First-principles data

r2SCAN predicts that AlIn₆N₇ (I4̄m2) has a minimum optical phonon frequency ω_min at the Γ point (imaginary modes negative) of 64.28 cm-1, a directionally averaged lattice thermal conductivity κ_L at 300 K of 58.66 W/m-K, a lattice thermal conductivity perpendicular to the c axis at 300 K of 69.72 W/m-K and a κ_l,avg (300 K, no isotope scattering) of 59.11 W/m-K.
r2SCAN predicts that Cr₂V (Fd3̄m) has a minimum optical phonon frequency ω_min at the Γ point (imaginary modes negative) of 214.8 cm-1.
PBEsol predicts that Cu₂InNi (I4̄m2) has a minimum optical phonon frequency ω_min at the Γ point (imaginary modes negative) of 128.9 cm-1, a phonon-induced electrical resistivity parallel to the basal plane at 300 K of 6.353 μΩ·cm, a c-axis resistivity due to electron-phonon scattering at 300 K of 5.257 μΩ·cm, a λ of 0.233 and an electronic mean free path at T = 300 K of 13.38 nm.
r2SCAN predicts that ordered SrZnInAl₁.₅Ga₀.₅ (C2) has a minimum optical phonon frequency ω_min at the Γ point (imaginary modes negative) of 69.88 cm-1.
PBEsol predicts that AuMo₂C (R3m) has a minimum optical phonon frequency ω_min at the Γ point (imaginary modes negative) of 85.93 cm-1, a phonon-induced electrical resistivity parallel to the basal plane at 300 K of 36.96 μΩ·cm, a c-axis resistivity due to electron-phonon scattering at 300 K of 57.22 μΩ·cm, a λ of 0.734 and an electronic mean free path at T = 300 K of 2.478 nm.
PET-OMat-S (machine-learned potential) predicts that BaFe2C2 (I4/mmm) has a minimum optical phonon frequency ω_min at the Γ point (imaginary modes negative) of 85.69 cm-1.
r2SCAN+D3(BJ) predicts that IBr (iodine(I) bromide) (Cmcm) has a minimum optical phonon frequency ω_min at the Γ point (imaginary modes negative) of 34.93 cm-1.
PBEsol gives Al₃Cu₂Ca (P6/mmm) a minimum optical phonon frequency ω_min at the Γ point (imaginary modes negative) of 114.4 cm-1, a phonon-induced electrical resistivity parallel to the basal plane at 300 K of 10.35 μΩ·cm, a c-axis resistivity due to electron-phonon scattering at 300 K of 7.474 μΩ·cm, a λ of 0.249 and an electronic mean free path at T = 300 K of 16.87 nm.
r2SCAN gives NiCoZr₂ (P2₁/m) (-1% biaxial strain in the (001) plane) a minimum optical phonon frequency ω_min at the Γ point (imaginary modes negative) of 92.63 cm-1.
r2SCAN predicts that SnCaAg₂Cl₆ (R3) has a minimum optical phonon frequency ω_min at the Γ point (imaginary modes negative) of 41.98 cm-1, a mean clamped-ion dielectric constant of 3.696, a direction-averaged n(0) of 1.923 and an optical birefringence (extraordinary minus ordinary) of -0.024.
LDA gives ScLa₃S (Pm3̄m) a minimum optical phonon frequency ω_min at the Γ point (imaginary modes negative) of 63.85 cm-1.
r2SCAN predicts that AlNi₃Ti₂ (P4/mmm) (on the lattice of Ti2Ru3Al) has a minimum optical phonon frequency ω_min at the Γ point (imaginary modes negative) of 39.57 cm-1.